First-principles data

monoclinic gallium niobate (space group C2/m), Mg replacing Ga (MgGa); r2SCAN with HSE06 band edges; zero phonon line (electron capture at charge 0): 4.25 eV; relaxation energy (electron capture at charge 0): 1.23 eV; mean phonon energy (electron capture at charge 0): 69 meV; lower bound on the Huang Rhys factor (electron capture at charge 0): 17.9; classical barrier to nonradiative capture (electron capture at charge 0): 1.84 eV; emission peak if radiative (electron capture at charge 0): 3.01 eV
tetragonal Ba3InSe4Br (space group I4/mcm), Sn replacing In (SnIn); r2SCAN+rVV10 with HSE06 band edges; zero phonon line (hole capture at charge 0): 2.18 eV; relaxation energy (hole capture at charge 0): 0.70 eV; mean phonon energy (hole capture at charge 0): 22 meV; lower bound on the Huang Rhys factor (hole capture at charge 0): 32.1; classical barrier to nonradiative capture (hole capture at charge 0): 0.77 eV; emission peak if radiative (hole capture at charge 0): 1.47 eV